Computed values

At the PBEsol, harmonic level, YbIrH3 in Pm-3m (element: Ir) shows a PBEsol rms displacement of Ir along one axis at 0 K of 0.0314 Å and a PBEsol rms displacement of Ir along one axis at 298 K of 0.076 Å.